First-principles data

[PBEsol] NbTa(010) surface [Cmmm, #65], 4.6 Å thin film: work function = 4.61 eV
[LDA] Al2FeMn(110) surface [P4/mmm, #123], 8.1 Å thin film: work function = 4.81 eV
[PBE+D3(BJ)] 3R-MoSSe [R3m, #160], isolated sheet, 5L (remark: doubtful): work function = 3.55 eV
[PBEsol] AgTaW3(010) surface [Cm, #8], 4.6 Å thin film: work function = 4.65 eV